formula	space group	theory	result
La6RuRhIn2	R-3	DFT-r2SCAN	5d orbital population per La atom (occupied states) 2.0; occupied La 5d band center relative to the Fermi level -1.87 eV; 4f orbital population per La atom (occupied states) 0.2; occupied La 4f band center relative to the Fermi level -1.78 eV; 4d orbital population per Ru atom (occupied states) 7.4; occupied Ru 4d band center relative to the Fermi level -2.62 eV
La2Ni4Ge3Sb	P-4m2	DFT-r2SCAN	5p orbital population per Sb atom (occupied states) 3.4; occupied Sb 5p band center relative to the Fermi level -4.11 eV
PdRbCsI4	#47	r²SCAN+rVV10	5p orbital population per I atom (occupied states) 5.4; barycentre of the filled part of the I 5p band referenced to the valence band edge Ev -1.54 eV
Fe7Co	P2/m	DFT-r2SCAN	3d orbital population per Fe atom (occupied states) 6.8; occupied Fe 3d band center relative to the Fermi level -2.34 eV; 3d orbital population per Co atom (occupied states) 7.7; occupied Co 3d band center relative to the Fermi level -2.66 eV
Sr2Rh4AuSn3	P-4m2	DFT-r2SCAN	4d orbital population per Rh atom (occupied states) 8.6; occupied Rh 4d band center relative to the Fermi level -2.18 eV; 5d orbital population per Au atom (occupied states) 9.7; occupied Au 5d band center relative to the Fermi level -4.52 eV; 5s orbital population per Sn atom (occupied states) 1.5; occupied Sn 5s band center relative to the Fermi level -7.85 eV
LuAG (lutetium aluminium garnet)	-	DFT-r2SCAN	2p orbital population per O atom (occupied states) 5.1; barycentre of the filled part of the O 2p band referenced to the valence band edge Ev -2.21 eV
C20H22CuN4O8	P-1	r²SCAN+rVV10	2p orbital population per N atom (occupied states) 3.7; barycentre of the filled part of the N 2p band referenced to the valence band edge Ev -5.96 eV; 1s orbital population per H atom (occupied states) 0.6; barycentre of the filled part of the H 1s band referenced to the valence band edge Ev -7.06 eV; 3d orbital population per Cu atom (occupied states) 9.2; barycentre of the filled part of the Cu 3d band referenced to the valence band edge Ev -2.14 eV
Pd2Ni2TiZrHfAs4	#6	DFT-r2SCAN	4p orbital population per As atom (occupied states) 3.8; occupied As 4p band center relative to the Fermi level -4.37 eV
Rh2Ba5O9	#150	DFT-r2SCAN	5p orbital population per Ba atom (occupied states) 5.8; occupied Ba 5p band center relative to the Fermi level -11.85 eV; 4d orbital population per Rh atom (occupied states) 7.0; occupied Rh 4d band center relative to the Fermi level -3.44 eV; 2p orbital population per O atom (occupied states) 5.1; occupied O 2p band center relative to the Fermi level -2.84 eV
La8As3NS3	R-3m	r²SCAN+rVV10	5d orbital population per La atom (occupied states) 1.9; occupied La 5d band center relative to the Fermi level -2.47 eV; 4f orbital population per La atom (occupied states) 0.2; occupied La 4f band center relative to the Fermi level -2.27 eV; 4s orbital population per As atom (occupied states) 1.4; occupied As 4s band center relative to the Fermi level -10.38 eV
Sc4GeSiN2	#187	DFT-r2SCAN	3p orbital population per Si atom (occupied states) 3.0; occupied Si 3p band center relative to the Fermi level -2.55 eV; 2p orbital population per N atom (occupied states) 4.2; occupied N 2p band center relative to the Fermi level -4.20 eV
SnHgAg2Te2S2	#42	r²SCAN+rVV10	4d orbital population per Ag atom (occupied states) 9.8; occupied Ag 4d band center relative to the Fermi level -3.92 eV; 5d orbital population per Hg atom (occupied states) 10; occupied Hg 5d band center relative to the Fermi level -7.23 eV; 5s orbital population per Sn atom (occupied states) 1.3; occupied Sn 5s band center relative to the Fermi level -8.74 eV
La2Rh2Ga3	C2/m	DFT-r2SCAN	5d orbital population per La atom (occupied states) 2.1; occupied La 5d band center relative to the Fermi level -2.53 eV; 4f orbital population per La atom (occupied states) 0.2; occupied La 4f band center relative to the Fermi level -1.78 eV; 4d orbital population per Rh atom (occupied states) 8.3; occupied Rh 4d band center relative to the Fermi level -2.66 eV
KCu2F8	I422	DFT-r2SCAN	3p orbital population per K atom (occupied states) 6.0; occupied K 3p band center relative to the Fermi level -9.07 eV; 3d orbital population per Cu atom (occupied states) 8.7; occupied Cu 3d band center relative to the Fermi level -2.67 eV; 2p orbital population per F atom (occupied states) 5.5; occupied F 2p band center relative to the Fermi level -1.83 eV
Tl2PbHfSe4	C2/c	r²SCAN+rVV10	6s orbital population per Tl atom (occupied states) 1.9; barycentre of the filled part of the Tl 6s band referenced to the valence band edge Ev -5.05 eV; 6p orbital population per Tl atom (occupied states) 1.0; 6s orbital population per Pb atom (occupied states) 1.9; barycentre of the filled part of the Pb 6s band referenced to the valence band edge Ev -7.58 eV; 6p orbital population per Pb atom (occupied states) 1.6
Bi4ScY2La	#10	r²SCAN+rVV10	6s orbital population per Bi atom (occupied states) 1.6; occupied Bi 6s band center relative to the Fermi level -10.70 eV; 6p orbital population per Bi atom (occupied states) 3.9; occupied Bi 6p band center relative to the Fermi level -2.20 eV